Simulation summary

We ran DFT (r2SCAN) on LiGaSi2O6 (C2/c) and found that its nearest neighbours (Si–O) is 1.60 Å, its nearest neighbours (Ga–O) is 1.90 Å and its nearest neighbours (Li–O) is 2.03 Å.
We ran DFT (r2SCAN) on La2Rh3PdSb4 (lanthanum rhodium palladium antimonide) (P-4m2, #115) and found that its nearest neighbours (Rh–Sb) is 2.60 Å, its nearest neighbours (Pd–Sb) is 2.68 Å and its nearest neighbours (La–Rh) is 3.44 Å.
We ran r2SCAN+rVV10 on C10H12Br4CoN2 (P-1, #2) and found that its nearest neighbours (N–H) is 1.03 Å, its nearest neighbours (H–C) is 1.08 Å and its nearest neighbours (Co–Br) is 2.39 Å.
We ran DFT (r2SCAN) on La2Ir2Ge (lanthanum iridium germanide) (C2/c, #15) and found that its nearest neighbours (Ir–Ge) is 2.58 Å and its nearest neighbours (La–Ir) is 2.97 Å.
When K3PrAc2Se6 (potassium praseodymium actinium selenide) (C2/m, #12) is calculated with r2SCAN+rVV10, the nearest neighbours (Pr–Se) is 3.01 Å, the nearest neighbours (Ac–Se) is 3.10 Å and the nearest neighbours (K–Se) is 3.31 Å.
When MnFeB (manganese iron boride) (Cmcm, #63) is calculated with DFT (r2SCAN), the nearest neighbours (B–B) is 1.78 Å, the nearest neighbours (Mn–B) is 2.15 Å and the nearest neighbours (Fe–B) is 2.18 Å.
We ran DFT (r2SCAN) on HgB12H12 (C2/c, #15) and found that its nearest neighbours (B–H) is 1.19 Å and its nearest neighbours (Hg–H) is 1.93 Å.
When Cs2TaSeCl5 (I4mm, #107) is calculated with r2SCAN+rVV10, the nearest neighbours (Ta–Se) is 2.34 Å, the nearest neighbours (Ta–Cl) is 2.41 Å and the nearest neighbours (Cs–Se) is 3.63 Å.
When Na2LiInP2 (Ibam) is calculated with DFT (r2SCAN), the nearest neighbours (In–P) is 2.61 Å, the nearest neighbours (Li–P) is 2.64 Å and the nearest neighbours (Na–P) is 2.91 Å.
When Sr2Pt4AgGe3 (strontium platinum silver germanide) (P-4m2, #115) is calculated with DFT (r2SCAN), the nearest neighbours (Pt–Ge) is 2.44 Å, the nearest neighbours (Pt–Ag) is 2.66 Å and the nearest neighbours (Sr–Pt) is 3.30 Å.
We ran DFT (r2SCAN) on TlTc(SO4)2 (R-3, #148) and found that its nearest neighbours (S–O) is 1.45 Å, its nearest neighbours (Tc–O) is 2.07 Å and its nearest neighbours (Tl–O) is 2.96 Å.
When Rb4SrU3S12 (rubidium strontium uranium sulfide) (Im-3m, #229) is calculated with r2SCAN+rVV10, the nearest neighbours (U–S) is 2.42 Å, the nearest neighbours (Sr–S) is 2.82 Å and the nearest neighbours (Rb–S) is 3.70 Å.